Calculated properties

Calculations on tetragonal Nb-Sn compound Nb₂Sn (#139) with DFT (r2SCAN) yield a resistivity temperature coefficient α at room temperature of 0.37 % per K, a resistivity ρ at T = 77 K of 3.1 μΩ cm, a 300 K resistivity of a 8 nm line along the most conductive of the three axes of 33 μΩ cm, a 300 K current-weighted mean free path of conduction electrons of 8.3 nm, a Drude relaxation time at room temperature of 14 fs and a κe (Wiedemann–Franz, 300 K) of 32 W m⁻¹ K⁻¹.

With DFT (r2SCAN), we obtain for hexagonal Ca-Ni-Zn compound CaNi₂Zn₃ (#191) a resistivity temperature coefficient α at room temperature of 0.36 % per K, a resistivity ρ at T = 77 K of 2.8 μΩ cm, a 300 K resistivity of a 8 nm line along the most conductive of the three axes of 14 μΩ cm, a 300 K current-weighted mean free path of conduction electrons of 7.6 nm, a Drude relaxation time at room temperature of 13 fs and a κe (Wiedemann–Franz, 300 K) of 43 W m⁻¹ K⁻¹.

Calculations on hexagonal osmium boride OsB₂ (#194) with DFT (r2SCAN) yield a resistivity temperature coefficient α at room temperature of 0.40 % per K, a resistivity ρ at T = 77 K of 6.8 μΩ cm, a 300 K resistivity of a 8 nm line along the most conductive of the three axes of 36 μΩ cm, a 300 K current-weighted mean free path of conduction electrons of 3.7 nm, a Drude relaxation time at room temperature of 7.1 fs and a κe (Wiedemann–Franz, 300 K) of 15 W m⁻¹ K⁻¹.

Calculations on LuAgSn (P-62m) with DFT (r2SCAN) yield a resistivity temperature coefficient α at room temperature of 0.35 % per K, a resistivity ρ at T = 77 K of 9.4 μΩ cm, a 300 K resistivity of a 8 nm line along the most conductive of the three axes of 54 μΩ cm, a 300 K current-weighted mean free path of conduction electrons of 16 nm, a Drude relaxation time at room temperature of 31 fs and a κe (Wiedemann–Franz, 300 K) of 16 W m⁻¹ K⁻¹.